Relaxed structures from a DFT study of these cases:
- an N vacancy with added 2 H near the interface of Si3N4 on the polar faces of GaN
- an N vacancy near the interface of Si3N4 on the polar faces of GaN

They can include metastable forms and reference structures, such as a clean host or a free molecule. Learned potentials proposed many of the starting structures, and made any amorphous part.

A periodic cell (Ga75H23N145Si50, charge +3), relaxed in r2SCAN:
293
Lattice="11.4786 0 0 -0.4415 11.4701 0 -0.2932 -0.2245 23.9293" pbc="T T T"
H 7.219 10.31 0.04
N 10.18 1.206 0.472
N -0.009 6.579 0.584
N 9.151 4.382 0.677
N 1.701 0.41 0.833
N 6.993 1.956 0.788
N 6.125 4.993 0.771
N 3.043 5.76 0.843
N 2.164 8.836 0.838
N 10.546 9.613 0.792
N 4.332 11.087 0.828
N 3.829 2.7 0.88
N 0.743 3.528 0.877
N 8.298 7.348 0.937
N 5.26 8.074 0.899
N 7.426 10.396 1.023
Ga 8.736 2.481 1.267
Ga 9.245 10.951 1.336
Ga 0.414 1.64 1.401
Ga 5.695 3.167 1.416
Ga 10.92 4.836 1.447
Ga 4.729 6.258 1.428
Ga 1.769 7.006 1.371
Ga 10.123 7.829 1.376
Ga 0.845 10.167 1.398
Ga 6.559 0.278 1.496
Ga 3.369 0.89 1.492
Ga 2.569 4.081 1.486
Ga 7.84 5.557 1.474
Ga 3.911 9.324 1.506
Ga 6.997 8.608 1.57
N 8.798 2.503 3.272
N 1.688 7.085 3.349
N 10.104 7.846 3.323
N 9.225 10.935 3.304
N 6.542 0.203 3.427
N 3.475 0.948 3.424
N 0.363 1.731 3.356
N 5.658 3.264 3.368
N 2.566 4.006 3.418
N 10.959 4.823 3.354
N 7.874 5.55 3.385
N 4.807 6.318 3.385
N 3.909 9.365 3.417
N 0.819 10.123 3.365
N 7.002 8.614 3.468
Ga 1.685 0.445 4.004
Ga 10.093 1.237 3.994
Ga 7.017 2.008 3.97
Ga 3.904 2.741 4.027
Ga 0.801 3.506 4.005
Ga 9.204 4.266 3.991
Ga 6.101 5.035 4.018
Ga 3.019 5.809 3.988
Ga -0.055 6.597 4.016
Ga 8.35 7.335 4.019
Ga 2.12 8.858 4.018
Ga 10.536 9.646 3.977
Ga 7.465 10.426 4.011
Ga 5.229 8.085 4.055
Ga 4.347 11.158 4.059
N 7.013 2.01 5.934
N 9.215 4.288 5.937
N 3.024 5.817 5.947
N 10.537 9.66 5.932
N 1.692 0.471 5.967
N 10.098 1.243 5.954
N 3.907 2.761 5.975
N 0.81 3.523 5.957
N 6.12 5.05 5.958
N -0.065 6.59 5.962
N 8.347 7.354 5.955
N 5.233 8.109 5.987
N 2.133 8.885 5.966
N 7.464 10.428 5.959
N 4.347 11.175 6
Ga 6.568 0.229 6.572
Ga 3.451 0.986 6.604
Ga 0.384 1.748 6.616
Ga 8.77 2.51 6.579
Ga 5.676 3.265 6.58
Ga 2.577 4.037 6.586
Ga 10.978 4.797 6.584
Ga 7.889 5.566 6.557
Ga 4.788 6.313 6.58
Ga 1.712 7.095 6.577
Ga 10.107 7.891 6.581
Ga 7.013 8.637 6.555
Ga 3.899 9.384 6.587
Ga 0.816 10.165 6.603
Ga 9.231 10.931 6.588
N 6.56 0.231 8.537
N 8.769 2.528 8.533
N 5.671 3.275 8.536
N 2.579 4.043 8.549
N 10.989 4.804 8.542
N 7.89 5.592 8.502
N 4.796 6.316 8.53
N 1.716 7.105 8.523
N 10.114 7.93 8.534
N 7.015 8.652 8.505
N 3.903 9.383 8.533
N 9.241 10.947 8.549
N 3.455 1.003 8.567
N 0.401 1.757 8.595
N 0.831 10.181 8.579
Ga 7.002 2.021 9.15
Ga 9.205 4.324 9.13
Ga 6.138 5.054 9.134
Ga -0.062 6.615 9.099
Ga 8.349 7.378 9.095
Ga 5.249 8.108 9.083
Ga 7.468 10.437 9.111
Ga 4.332 11.175 9.11
Ga 10.099 1.267 9.175
Ga 3.905 2.789 9.188
Ga 0.838 3.543 9.229
Ga 3.024 5.821 9.158
Ga 2.14 8.88 9.165
Ga 10.558 9.702 9.237
Ga 1.718 0.478 9.251
N -0.087 6.649 11.022
N 8.36 7.418 11.037
N 5.279 8.093 11.038
N 10.085 1.302 11.124
N 6.995 2.018 11.12
N 9.182 4.372 11.073
N 6.15 5.048 11.095
N 3.024 5.833 11.111
N 2.16 8.853 11.13
N 7.475 10.452 11.081
N 4.304 11.14 11.063
N 3.908 2.81 11.166
N 0.835 3.569 11.243
N 1.752 0.476 11.27
N 10.581 9.771 11.278
Ga 6.516 0.213 11.596
Ga 10.948 4.89 11.643
Ga 7.029 8.659 11.562
Ga 3.949 9.333 11.63
Ga 8.768 2.591 11.705
Ga 5.687 3.287 11.74
Ga 7.872 5.674 11.706
Ga 4.804 6.311 11.653
Ga 1.655 7.056 11.692
Ga 10.114 7.937 11.707
Ga 3.539 1.013 11.761
Ga 0.368 1.758 11.846
Ga 9.181 11.045 11.791
Ga 2.606 4.099 11.904
Ga 0.945 10.138 11.921
H 4.121 1.204 13.419
H 0.216 1.537 13.385
N 6.281 -0.02 13.453
N 8.813 2.939 13.588
N 10.718 5.204 13.584
N 5.035 6.229 13.574
N 1.361 7.088 13.618
N 10.03 7.878 13.623
N 7.038 8.655 13.596
N 4.074 8.772 13.628
N 8.039 5.904 13.665
N 5.614 3.237 13.822
N 2.965 4.34 13.792
N 9.019 -0.092 13.857
N 1.611 9.812 13.87
H -0.097 4.529 13.995
H 4.164 9.718 14.025
H 6.587 3.464 14.061
Si 9.056 4.598 14.092
Si 7.042 10.469 14.143
Si -0.234 6.827 14.247
Si 8.457 7.527 14.18
Si 5.471 7.749 14.167
Si 2.383 8.288 14.216
Si 4.576 4.727 14.298
Si 5.602 1.317 14.386
H 0.468 2.67 14.421
H 9.353 10.948 14.402
Si 8.749 1.616 14.708
N 0.547 3.397 15.141
Si 0.976 10.616 15.166
Si 2.157 3.969 15.26
N 7.158 1.508 15.413
N 1.655 0.8 15.496
N 10.787 10.639 15.664
N 4.797 0.559 15.835
N 9.161 4.328 15.754
N 2.936 7.797 15.842
N 6.763 10.292 15.832
N 10.1 1.777 15.854
N 3.342 2.872 15.921
N 5.787 7.729 15.852
N 8.501 7.979 15.875
N -0.39 6.794 16.016
Si 10.575 3.428 16.124
N 4.622 5.092 16.058
H 5.783 6.762 16.179
Si -0.026 0.81 16.25
Si 3.164 1.245 16.263
H 9.084 5.127 16.371
N 1.92 5.326 16.359
Si 6.519 0.299 16.473
Si 7.048 8.716 16.454
Si 3.361 6.219 16.596
N 1.454 9.925 16.778
Si 9.832 7.621 16.9
Si 4.385 3.613 17.044
Si 2.776 8.997 16.984
H 6.466 2.617 17.171
Si 0.463 5.723 17.177
Si -0.218 10.188 17.277
N 11.03 4.184 17.578
N 5.614 2.59 17.736
H 6.721 6.138 17.834
N 2.76 1.268 17.931
N 10.436 8.915 17.944
N -0.002 0.311 17.982
N 7.073 0.389 18.149
N 9.329 6.462 18.07
N 7.109 8.973 18.135
H 2.31 0.444 18.303
N 3.318 3.985 18.327
N 3.79 6.609 18.27
H 8.722 1.985 18.709
N 0.559 6.693 18.652
Si 7.851 6.009 18.771
Si 3.6 8.176 18.899
Si 7.505 10.54 18.873
Si 2.613 2.595 18.993
Si 9.968 3.842 18.984
Si 5.928 1.395 19.084
N 9.65 2.157 19.087
N 8.237 4.412 19.258
Si 10.484 0.696 19.419
Si 3.78 5.225 19.386
Si 10.495 6.451 19.367
N 9.116 10.685 19.469
Si 6.659 8.322 19.653
Si 10.197 9.262 19.651
N 5.008 0.017 19.849
N 2.227 8.508 19.841
N 1.17 2.833 19.951
N 4.914 8.384 20.041
N 5.301 4.725 20.12
N 10.789 4.889 20.062
N 3.728 2.264 20.233
N 7.406 6.93 20.225
Si 1.475 6.99 20.168
N 2.331 5.499 20.34
N 9.869 7.739 20.304
N 6.775 9.941 20.321
N 6.412 2.398 20.415
Si 7.039 4.007 20.405
N 2.165 0.207 20.555
Si 0.916 4.427 20.645
N 0.034 9.785 20.682
Si 3.775 0.679 20.848
H 4.689 7.721 20.795
Si 1.777 9.958 20.776
Si 4.98 10.099 20.832
Si 4.9 3.211 20.888
Si 1.14 1.486 21.119
H -0.338 10.637 21.135
N 11.015 0.851 21.181
Si 8.682 7.363 21.486
H 0.158 8.14 21.625
N 0.614 7.229 21.691
N 3.306 9.985 21.719
Si 7.381 10.163 21.961
N 7.302 4.309 22.13
N 8.414 0.321 22.169
N 0.63 4.726 22.34
N 8.222 8.753 22.309
N 9.466 5.992 22.372
N 5.654 10.287 22.428
N 4.128 0.963 22.503
Si 9.836 1.232 22.55
N 10.076 2.978 22.534
N 4.517 3.612 22.489
H 5.437 6.113 22.529
H 7.614 0.838 22.555
N 1.669 2.26 22.567
Si -0.262 6.138 22.736
Si 8.911 4.347 22.836
Si 5.758 4.73 22.969
Si 4.14 10.887 23.045
Si 3.408 2.395 23.102
Si 0.334 3.27 23.103
H 1.926 8.602 23.747
H 10.192 9.378 23.7
H 5.003 7.886 23.81
H 7.958 7.254 23.856

A periodic cell (Ga75H23N145Si50, charge +3), relaxed in r2SCAN:
293
Lattice="11.4786 0 0 -0.4415 11.4701 0 -0.2932 -0.2245 23.9293" pbc="T T T"
H 7.209 10.31 0.035
N 10.178 1.201 0.476
N -0.015 6.571 0.577
N 9.146 4.376 0.675
N 1.698 0.406 0.832
N 6.988 1.951 0.792
N 6.118 4.987 0.767
N 3.035 5.753 0.843
N 2.159 8.829 0.832
N 10.541 9.607 0.788
N 4.334 11.074 0.824
N 3.822 2.697 0.882
N 0.739 3.522 0.872
N 8.293 7.342 0.932
N 5.255 8.065 0.888
N 7.42 10.391 1.018
Ga 8.731 2.477 1.263
Ga 9.239 10.945 1.33
Ga 0.411 1.636 1.397
Ga 5.69 3.164 1.411
Ga 10.915 4.83 1.439
Ga 4.725 6.253 1.418
Ga 1.762 7.001 1.362
Ga 10.117 7.822 1.367
Ga 0.84 10.162 1.389
Ga 6.554 0.271 1.493
Ga 3.371 0.88 1.482
Ga 2.563 4.075 1.484
Ga 7.832 5.552 1.466
Ga 3.909 9.315 1.498
Ga 6.989 8.602 1.558
N 8.793 2.5 3.271
N 10.954 4.819 3.349
N 1.682 7.081 3.344
N 10.099 7.841 3.318
N 9.22 10.931 3.301
N 6.537 0.198 3.426
N 3.471 0.942 3.418
N 0.359 1.728 3.355
N 5.652 3.261 3.366
N 2.56 4.001 3.417
N 7.868 5.546 3.38
N 4.801 6.315 3.38
N 3.903 9.359 3.412
N 0.814 10.118 3.36
N 6.996 8.609 3.46
Ga 1.682 0.441 3.995
Ga 10.088 1.233 3.987
Ga 7.011 2.004 3.963
Ga 3.898 2.736 4.02
Ga 0.795 3.503 4
Ga 9.199 4.264 3.984
Ga 6.094 5.032 4.011
Ga 3.014 5.806 3.98
Ga -0.06 6.593 4.009
Ga 8.344 7.331 4.009
Ga 5.224 8.08 4.047
Ga 2.115 8.853 4.01
Ga 10.531 9.642 3.968
Ga 7.459 10.421 4.004
Ga 4.342 11.152 4.052
N 7.007 2.007 5.93
N 9.209 4.287 5.933
N 3.018 5.816 5.943
N 8.341 7.352 5.949
N 10.532 9.657 5.927
N 1.688 0.469 5.963
N 10.093 1.24 5.95
N 3.901 2.758 5.971
N 0.805 3.521 5.954
N 6.114 5.048 5.954
N -0.07 6.587 5.958
N 5.227 8.107 5.983
N 2.128 8.882 5.962
N 7.458 10.425 5.955
N 4.341 11.171 5.996
Ga 7.882 5.565 6.549
Ga 7.006 8.634 6.547
Ga 6.562 0.227 6.564
Ga 3.446 0.984 6.597
Ga 0.379 1.746 6.607
Ga 8.764 2.509 6.571
Ga 5.67 3.264 6.572
Ga 2.572 4.035 6.579
Ga 10.973 4.795 6.577
Ga 4.781 6.312 6.574
Ga 1.706 7.093 6.57
Ga 10.1 7.888 6.571
Ga 3.894 9.381 6.581
Ga 0.811 10.163 6.595
Ga 9.225 10.929 6.579
N 6.553 0.231 8.533
N 8.764 2.527 8.528
N 5.665 3.276 8.531
N 2.574 4.044 8.546
N 10.984 4.805 8.538
N 7.883 5.592 8.496
N 4.789 6.317 8.528
N 1.711 7.106 8.521
N 10.107 7.928 8.528
N 7.006 8.651 8.501
N 3.897 9.382 8.531
N 9.234 10.946 8.543
N 3.451 1.003 8.563
N 0.397 1.758 8.59
N 0.826 10.18 8.576
Ga 6.996 2.021 9.14
Ga 9.199 4.324 9.119
Ga 6.13 5.054 9.127
Ga -0.067 6.616 9.093
Ga 8.342 7.378 9.086
Ga 5.242 8.107 9.081
Ga 7.461 10.435 9.101
Ga 4.326 11.174 9.105
Ga 1.713 0.479 9.241
Ga 10.094 1.267 9.164
Ga 3.9 2.789 9.181
Ga 0.833 3.544 9.221
Ga 3.018 5.822 9.155
Ga 2.135 8.88 9.161
Ga 10.551 9.701 9.222
N -0.091 6.652 11.018
N 8.353 7.42 11.03
N 5.269 8.095 11.041
N 10.081 1.302 11.115
N 6.989 2.021 11.113
N 9.177 4.375 11.063
N 6.142 5.051 11.092
N 3.018 5.837 11.111
N 2.153 8.858 11.135
N 7.469 10.45 11.073
N 4.298 11.14 11.061
N 3.903 2.813 11.162
N 0.829 3.57 11.24
N 1.749 0.48 11.267
N 10.572 9.771 11.271
Ga 6.512 0.213 11.584
Ga 10.942 4.892 11.633
Ga 7.021 8.659 11.557
Ga 3.943 9.335 11.635
Ga 8.764 2.593 11.689
Ga 5.682 3.29 11.734
Ga 7.866 5.675 11.695
Ga 4.798 6.312 11.657
Ga 1.649 7.059 11.694
Ga 10.107 7.936 11.699
Ga 3.538 1.017 11.759
Ga 0.362 1.76 11.837
Ga 9.173 11.046 11.776
Ga 2.601 4.102 11.899
Ga 0.93 10.144 11.892
N 6.288 -0.015 13.443
H 4.118 1.206 13.41
H 0.214 1.529 13.38
N 8.819 2.939 13.572
N 10.712 5.21 13.576
N 5.029 6.231 13.58
N 1.352 7.102 13.62
N 10.021 7.883 13.615
N 7.028 8.654 13.594
N 4.06 8.766 13.65
N 8.033 5.904 13.653
N 9.021 -0.093 13.843
N 5.61 3.239 13.825
N 2.957 4.345 13.79
N 1.62 9.821 13.908
H -0.102 4.536 13.986
H 4.154 9.714 14.042
H 6.58 3.476 14.062
Si 9.05 4.6 14.079
Si 7.041 10.467 14.138
Si -0.245 6.831 14.242
Si 8.448 7.526 14.171
Si 5.466 7.75 14.176
Si 2.372 8.291 14.239
Si 4.565 4.732 14.307
Si 5.63 1.325 14.376
H 0.456 2.683 14.404
H 9.355 10.945 14.377
Si 8.756 1.617 14.688
N 0.538 3.4 15.133
Si 0.992 10.681 15.149
Si 2.144 3.984 15.255
N 7.174 1.514 15.401
N 1.676 0.838 15.519
N 9.146 4.326 15.741
N 10.821 10.649 15.653
N 4.819 0.569 15.814
N 10.102 1.778 15.838
N 6.77 10.299 15.826
N 3.322 2.9 15.933
N 5.763 7.748 15.865
N 2.849 7.813 15.887
N 8.488 7.972 15.863
N -0.401 6.792 16.009
Si 10.562 3.435 16.114
N 4.61 5.1 16.068
Si 3.229 1.274 16.232
H 5.759 6.783 16.202
Si -0.017 0.844 16.252
H 9.055 5.117 16.367
N 1.904 5.324 16.363
Si 6.551 0.312 16.478
Si 7.045 8.722 16.466
Si 3.34 6.212 16.628
Si 9.809 7.599 16.894
N 1.537 10.068 16.919
Si 4.386 3.617 17.067
Si 2.838 8.97 17.07
H 6.497 2.665 17.214
Si 0.446 5.72 17.18
Si -0.32 10.21 17.278
H 1.796 10.938 17.447
N 11.015 4.178 17.57
N 5.622 2.582 17.734
H 6.716 6.137 17.829
N 2.91 1.175 17.931
N 10.424 8.902 17.932
N -0.013 0.328 17.966
N 7.099 0.386 18.149
N 9.322 6.446 18.064
N 7.168 8.964 18.133
N 3.308 3.964 18.344
N 3.774 6.592 18.285
H 3.483 0.523 18.461
N 0.548 6.689 18.646
H 8.711 1.97 18.72
Si 7.837 6.018 18.779
Si 7.524 10.518 18.877
Si 2.636 2.547 19.002
Si 9.945 3.841 18.981
Si 3.655 8.139 19.002
Si 5.957 1.38 19.104
N 9.642 2.155 19.083
N 8.224 4.412 19.253
Si 10.481 0.705 19.44
Si 3.775 5.216 19.407
Si 10.487 6.44 19.366
N 9.142 10.686 19.457
Si 6.598 8.321 19.649
Si 10.193 9.253 19.663
N 5.014 0.015 19.841
N 2.205 8.506 19.826
N 1.175 2.809 19.925
N 4.933 8.458 19.977
N 5.297 4.692 20.115
N 10.784 4.875 20.052
N 3.734 2.218 20.242
N 7.4 6.935 20.215
Si 1.469 6.985 20.168
N 2.314 5.487 20.337
N 9.865 7.729 20.298
N 6.814 9.94 20.324
N 6.429 2.388 20.423
Si 7.028 4.012 20.408
N 2.162 0.199 20.55
Si 0.914 4.41 20.63
N 0.027 9.78 20.684
Si 1.77 9.951 20.769
Si 4.985 10.025 20.795
Si 3.783 0.623 20.891
Si 4.901 3.18 20.889
Si 1.148 1.476 21.113
H -0.344 10.634 21.134
N 11.018 0.853 21.182
Si 8.663 7.36 21.477
H 0.15 8.133 21.627
N 0.606 7.222 21.688
N 3.3 10.03 21.692
Si 7.382 10.15 21.958
N 7.296 4.305 22.131
N 8.418 0.312 22.17
N 0.621 4.714 22.327
N 8.24 8.748 22.322
N 9.459 5.983 22.362
N 5.653 10.27 22.41
H 7.61 0.834 22.531
N 4.142 0.961 22.528
N 10.07 2.97 22.534
N 4.512 3.603 22.483
H 5.427 6.108 22.519
Si 9.83 1.227 22.555
N 1.67 2.257 22.559
Si -0.272 6.127 22.726
Si 8.903 4.342 22.832
Si 5.747 4.734 22.959
Si 4.16 10.874 23.037
Si 3.409 2.391 23.103
Si 0.33 3.262 23.096
H 1.922 8.595 23.742
H 10.177 9.368 23.697
H 4.994 7.875 23.797
H 7.955 7.253 23.85

A periodic cell (Ga75H23N145Si50, charge +3), relaxed in r2SCAN:
293
Lattice="11.4786 0 0 -0.4415 11.4701 0 -0.2932 -0.2245 23.9293" pbc="T T T"
H 7.21 10.314 0.041
N 10.188 1.192 0.484
N -0.006 6.562 0.578
N 9.155 4.365 0.677
N 1.708 0.4 0.836
N 6.998 1.943 0.795
N 6.128 4.979 0.764
N 3.045 5.746 0.844
N 2.168 8.823 0.834
N 10.551 9.6 0.791
N 4.344 11.067 0.83
N 3.835 2.691 0.882
N 0.749 3.513 0.876
N 8.302 7.335 0.932
N 5.264 8.058 0.888
N 7.429 10.386 1.024
Ga 8.741 2.47 1.268
Ga 9.248 10.937 1.335
Ga 0.421 1.628 1.403
Ga 5.701 3.158 1.413
Ga 10.924 4.823 1.441
Ga 4.735 6.246 1.416
Ga 1.77 6.994 1.362
Ga 10.126 7.815 1.368
Ga 0.849 10.155 1.392
Ga 6.563 0.266 1.501
Ga 3.381 0.875 1.484
Ga 2.574 4.067 1.484
Ga 7.842 5.545 1.464
Ga 3.917 9.307 1.501
Ga 6.998 8.595 1.559
N 8.801 2.494 3.275
N 1.69 7.076 3.344
N 10.107 7.837 3.318
N 9.228 10.926 3.305
N 6.545 0.194 3.432
N 3.48 0.938 3.421
N 0.367 1.722 3.359
N 5.661 3.256 3.368
N 2.569 3.996 3.418
N 10.962 4.813 3.35
N 7.876 5.54 3.379
N 4.81 6.31 3.379
N 3.911 9.354 3.414
N 0.822 10.114 3.362
N 7.004 8.605 3.461
Ga 1.69 0.436 3.998
Ga 10.095 1.228 3.991
Ga 7.019 2 3.967
Ga 3.907 2.732 4.023
Ga 0.804 3.499 4.001
Ga 9.206 4.259 3.986
Ga 6.103 5.028 4.011
Ga 3.022 5.801 3.979
Ga -0.053 6.588 4.009
Ga 8.351 7.326 4.008
Ga 5.232 8.075 4.048
Ga 2.123 8.848 4.013
Ga 10.538 9.636 3.97
Ga 7.467 10.415 4.006
Ga 4.349 11.147 4.055
N 7.013 2.004 5.934
N 9.215 4.284 5.934
N 3.025 5.813 5.942
N 8.347 7.349 5.948
N 10.538 9.655 5.928
N 1.696 0.467 5.965
N 10.1 1.237 5.954
N 3.909 2.756 5.976
N 0.813 3.519 5.954
N 6.121 5.045 5.954
N -0.064 6.585 5.957
N 5.234 8.104 5.983
N 2.134 8.879 5.964
N 7.465 10.422 5.957
N 4.348 11.168 5.999
Ga 7.013 8.631 6.548
Ga 6.569 0.223 6.567
Ga 3.455 0.98 6.6
Ga 0.387 1.744 6.607
Ga 8.771 2.506 6.572
Ga 5.678 3.262 6.575
Ga 2.579 4.035 6.581
Ga 10.98 4.793 6.577
Ga 7.888 5.564 6.55
Ga 4.788 6.309 6.573
Ga 1.713 7.089 6.571
Ga 10.105 7.885 6.571
Ga 3.9 9.377 6.583
Ga 0.816 10.161 6.594
Ga 9.23 10.925 6.582
N 6.559 0.227 8.537
N 8.768 2.526 8.529
N 5.674 3.276 8.536
N 2.581 4.046 8.548
N 10.989 4.804 8.537
N 7.887 5.594 8.496
N 4.795 6.316 8.524
N 1.715 7.102 8.52
N 10.11 7.928 8.526
N 7.012 8.651 8.498
N 3.902 9.38 8.534
N 9.237 10.945 8.547
N 3.459 1 8.569
N 0.404 1.76 8.59
N 0.827 10.181 8.575
Ga 7.002 2.016 9.143
Ga 9.203 4.326 9.115
Ga 6.135 5.058 9.13
Ga -0.066 6.616 9.092
Ga 8.345 7.38 9.092
Ga 5.251 8.104 9.082
Ga 7.465 10.431 9.109
Ga 4.334 11.169 9.11
Ga 1.717 0.479 9.236
Ga 10.101 1.267 9.161
Ga 3.906 2.792 9.178
Ga 0.84 3.547 9.223
Ga 3.027 5.825 9.161
Ga 2.135 8.878 9.154
Ga 10.554 9.698 9.223
N -0.097 6.656 11.014
N 8.352 7.425 11.033
N 5.279 8.093 11.033
N 10.091 1.306 11.111
N 6.994 2.011 11.121
N 9.18 4.377 11.056
N 6.144 5.057 11.094
N 3.028 5.846 11.117
N 2.144 8.858 11.123
N 7.471 10.448 11.081
N 4.304 11.13 11.075
N 3.911 2.816 11.162
N 0.839 3.577 11.243
N 1.755 0.484 11.268
N 10.574 9.772 11.273
Ga 6.516 0.201 11.6
Ga 10.944 4.896 11.63
Ga 7.019 8.657 11.589
Ga 3.938 9.31 11.623
Ga 3.547 1.019 11.733
Ga 8.772 2.597 11.678
Ga 5.692 3.297 11.717
Ga 7.871 5.679 11.696
Ga 4.809 6.325 11.687
Ga 1.644 7.059 11.687
Ga 10.101 7.938 11.712
Ga 0.368 1.767 11.836
Ga 9.178 11.051 11.77
Ga 2.613 4.112 11.904
Ga 0.931 10.146 11.882
H 4.199 1.247 13.409
H 0.221 1.537 13.379
N 6.304 -0.017 13.48
N 8.833 2.95 13.558
N 10.712 5.214 13.569
N 8.033 5.9 13.645
N 5.048 6.244 13.601
N 1.33 7.105 13.605
N 10.003 7.887 13.629
N 4.023 8.728 13.608
N 7.037 8.67 13.611
N 9.037 -0.069 13.832
N 5.655 3.248 13.82
N 2.995 4.346 13.788
N 1.617 9.831 13.913
H 6.621 3.512 14.049
H -0.097 4.546 13.979
H 4.121 9.682 13.967
Si 9.058 4.611 14.075
Si -0.259 6.835 14.243
Si 8.423 7.527 14.187
Si 2.354 8.282 14.229
Si 7.079 10.459 14.162
Si 5.695 1.391 14.331
Si 4.603 4.747 14.315
Si 5.43 7.756 14.295
H 0.489 2.702 14.401
H 9.372 10.968 14.365
Si 8.784 1.638 14.668
N 0.563 3.425 15.125
Si 0.955 10.656 15.156
Si 2.167 4.021 15.251
H 4.187 11.078 15.34
N 7.194 1.562 15.401
N 1.627 0.823 15.518
N 9.166 4.327 15.735
N 10.79 10.627 15.666
N 4.782 0.518 15.779
N 10.111 1.792 15.832
N 3.318 2.882 15.922
N 2.802 7.804 15.872
N 5.583 7.908 15.93
N 8.434 7.934 15.88
N 6.896 10.358 15.87
N -0.401 6.792 16.011
Si 10.59 3.451 16.109
N 4.644 5.044 16.068
Si -0.055 0.819 16.27
Si 3.115 1.295 16.254
H 9.057 5.112 16.366
N 1.965 5.349 16.367
Si 6.744 0.355 16.526
Si 6.95 8.687 16.472
Si 3.452 6.238 16.601
Si 9.778 7.579 16.889
N 1.528 10.048 16.914
Si 4.386 3.59 17.056
Si 2.827 8.931 17.07
Si 0.49 5.736 17.172
Si -0.338 10.185 17.288
H 6.531 2.768 17.376
H 1.777 10.904 17.458
N 11.048 4.176 17.568
N 5.603 2.466 17.68
H 6.72 6.134 17.802
N 2.894 1.174 17.944
N 10.411 8.879 17.939
N -0.02 0.307 17.973
N 9.33 6.423 18.067
N 7.171 8.955 18.143
N 7.172 0.396 18.2
N 3.321 3.943 18.343
N 3.794 6.583 18.288
H 3.459 0.502 18.457
N 0.561 6.689 18.649
H 8.702 1.971 18.84
Si 7.833 6.001 18.762
Si 7.556 10.481 18.9
Si 2.642 2.546 19.023
Si 9.965 3.835 18.972
Si 3.67 8.126 19
Si 5.965 1.343 19.12
N 9.669 2.148 19.093
N 8.23 4.389 19.239
Si 3.784 5.207 19.395
Si 10.497 6.429 19.359
Si 10.492 0.69 19.46
N 9.164 10.666 19.486
Si 6.605 8.298 19.647
Si 10.206 9.23 19.676
N 5.027 -0.009 19.839
N 2.222 8.493 19.836
N 1.183 2.796 19.938
N 4.941 8.443 19.986
N 5.309 4.671 20.098
N 10.796 4.867 20.051
N 3.748 2.194 20.246
N 7.409 6.912 20.215
Si 1.482 6.973 20.17
N 2.325 5.471 20.333
N 9.876 7.708 20.305
N 6.829 9.915 20.34
N 6.439 2.378 20.411
Si 7.041 4.002 20.405
N 2.172 0.183 20.552
Si 0.921 4.402 20.633
N 0.042 9.76 20.692
Si 1.783 9.933 20.774
Si 5.002 10.003 20.805
Si 3.796 0.599 20.899
Si 4.912 3.168 20.883
Si 1.161 1.461 21.124
H -0.33 10.614 21.142
N 11.034 0.834 21.198
Si 8.669 7.336 21.476
H 0.165 8.118 21.632
N 0.62 7.207 21.693
N 3.315 10.029 21.694
Si 7.398 10.125 21.97
N 7.309 4.287 22.129
N 8.433 0.291 22.18
N 0.631 4.701 22.33
N 8.252 8.722 22.332
N 9.469 5.963 22.364
N 5.667 10.255 22.42
N 4.159 0.952 22.531
N 10.082 2.955 22.538
N 4.525 3.593 22.477
H 5.443 6.095 22.511
H 7.627 0.808 22.552
Si 9.843 1.211 22.566
N 1.685 2.245 22.566
Si -0.263 6.115 22.727
Si 8.915 4.327 22.833
Si 5.76 4.722 22.957
Si 4.176 10.866 23.045
Si 3.424 2.382 23.104
Si 0.342 3.25 23.099
H 1.93 8.588 23.743
H 10.186 9.361 23.699
H 5.003 7.871 23.798
H 7.966 7.254 23.851
